Simulation summary

| compound | case | functional | remark | result |
|---|---|---|---|---|
| interstitial hydrogen near the interface between amorphous La2O3 and the underlying amorphous HfO2 | within amorphous La2O3, 0.7 Å off interface 1, attached to 1 O in charge state q = +1, to 1 Hf and 2 La in charge state q = -1 | HISS | one site in one model; not converged with the cell's size; its depth differs with its charge; the same calculation in HSE06 missed its lab check | defect level (+1/-1) above EV of a-La2O3 3.33 eV |
| an O vacancy near the interface of amorphous La2O3 on amorphous SiO2 | 6.0 Å into the amorphous SiO2 from interface 1 | hybrid DFT (HSE06) | one site in one model; a metastable level; this method missed its lab check | defect level (+2/+1) above EV of a-La2O3 0.67 eV; defect level (-1/-2) above EV of a-La2O3 4.32 eV |